Simulation summary

With GGA-PBE, we obtain for the (10-10) face of WZ GaAs (3.5 Å thick layer) a surface energy γ of 0.40 J/m^2. Experimentally, GaAs (zinc-blende, F-43m) has a surface energy of 0.86 J/m² ((110) face).

With rSCAN, we obtain for the (10-10) face of wurtzite BP (16.5 Å thick layer) (remark: doubtful: it includes the strain energy of another functional's geometry) a surface energy γ of 1.61 J/m^2.

Calculations on the (0001) face of PbMgLi2 (space group No. 194) (8.6 Å thick layer) with r2SCAN+D3(BJ) (remark: doubtful: it includes the strain energy of another functional's geometry) yield a surface energy γ of 0.45 J/m^2.

Calculations on the (10-10) face of L1₁-ordered CuPt (5.5 Å thick layer) with r2SCAN meta-GGA (remark: doubtful: it includes the strain energy of another functional's geometry) yield a surface energy γ of 2.00 J/m^2.

With r2SCAN meta-GGA, we obtain for the (11-20) surface of Al2CO (space group P-6m2) (10.4 Å film) (remark: doubtful: it includes the strain energy of another functional's geometry) a surface energy γ of 1.37 J/m^2.

With optB88-vdW, we obtain for the (11-20) surface of YAlO3 (space group R-3c) (5.3 Å film) (remark: doubtful: it includes the strain energy of another functional's geometry) a surface energy γ of 1.62 J/m^2.

Calculations on the (001) face of PbCl2-type SrF2 (11.1 Å thick layer) with GGA-PBEsol yield a surface energy γ of 0.54 J/m^2. As measured, SrF2 (fluorite, Fm-3m) has a surface energy of 0.42 J/m² (controlled cleavage).

With revPBE, we obtain for the (010) face of ZrHfN2 (space group No. 12) (4.8 Å thick layer) (remark: doubtful: it includes the strain energy of another functional's geometry) a surface energy γ of 2.70 J/m^2.